K2HfIrO6 (No. 225) was studied in r²SCAN, where its average volume per atom equals 12.7 Å3/atom.
Within r²SCAN, Sc4Rh2CuAu (No. 166) is found to have an average volume per atom of 17.4 Å3/atom.